PBEsol+D3(BJ) predicts that a Hg-for-Au substitution in Sr2AuGa4Ge3 (P-4m2) (substituted fraction x = 1/4) has an electronic DOS in a window of about ±0.4 eV centered on the Fermi energy of 0.312 states/eV per atom.